Calculated properties

When the elementary step Ir(CH2CHCH2)3* → Ir(CH2CHCH2)2* + CH2CHCH2* over Ir(211) in the presence of 7.7 preadsorbed CO species per nm² (1.82 nm² cell) is calculated with r²SCAN+rVV10//rev-vdW-DF2 (remark: the same calculation in rev-vdW-DF2 missed its lab check on clean surfaces' barriers), the activation barrier from the adsorbed reactant is 0.31 eV and the energy of the transition state less that on the clean surface, both relative to the gas is 3.28 eV.

When the reaction (CH3)2NNH2* → CH3N(CH2)NH2* + H* on Rh(111) precovered with 1.3 hfac per nm² (1.57 nm² cell, hfac: hexafluoroacetylacetonate) is calculated with rev-vdW-DF2 (remark: this method missed its lab check on clean surfaces' barriers), the activation barrier from the adsorbed reactant is 0.68 eV.

When H loss from adsorbed HCHO to give HCO* and H* on Ru(0001) after preadsorption of 1.9 C5H5 per nm² (1.59 nm² cell) is calculated with r²SCAN+rVV10//rev-vdW-DF2 (remark: the same calculation in rev-vdW-DF2 missed its lab check on clean surfaces' barriers; a reactant or product has no intact minimum), the activation barrier from the adsorbed reactant is 0.23 eV.

We ran optB88-vdW//rev-vdW-DF2 on the reaction MoO2(acac)2* → MoO(acac)2* + O* on Mo(110) precovered with 1.7 acac per nm² (1.75 nm² cell, acac: acetylacetonate) (remark: the same calculation in rev-vdW-DF2 missed its lab check on clean surfaces' barriers; the saddle has no imaginary mode on a rigid slab; the layer rearranges into a higher form than its reference, and a lower one may exist; the search may have missed a lower arrangement of the layer) and found that its activation barrier from the adsorbed reactant is 1.04 eV, its energy of the transition state relative to the gas-phase reactant is -4.52 eV and its energy of the transition state less that on the clean surface, both relative to the gas is 1.24 eV.

We ran RPBE//rev-vdW-DF2 on SiH3N(CH3)2* → N(CH3)2* + SiH3* on the Mo/Si-terminated tetragonal MoSi2(110) surface and found that its activation barrier from the adsorbed reactant is 0.78 eV and its energy of the transition state relative to the gas-phase reactant is 0.24 eV.

When Hf(HCl)(NH2)Cl2(ads) → Hf(NH2)Cl2(ads) + HCl(ads) on mixed-terminated (Hf/N) HfN(100) is calculated with optB88-vdW//rev-vdW-DF2 (remark: the same calculation in rev-vdW-DF2 missed its lab check; freeing the products takes more than this barrier; a reactant or product has no intact minimum; further bonds break past the saddle), the activation barrier from the adsorbed reactant is 0.26 eV.

When the surface reaction SiH3CH3(a) → CH3(a) + SiH3(a) on Si-terminated CoSi2(111) with Co preadsorbed at 5.4 atoms nm⁻² (1.12 nm² cell) is calculated with rev-vdW-DF2 (remark: this method missed its lab check on clean surfaces' barriers; an adsorbed state may be short-lived; it may split as it lands; only an estimate, as no saddle converged), the activation barrier from the adsorbed reactant is 0.63 eV.

When the reaction CH2CH* → CH2* + CH* on Al-terminated Ni2Al3(10-11) is calculated with rev-vdW-DF2 (remark: this method missed its lab check), the activation barrier from the adsorbed reactant is 1.16 eV.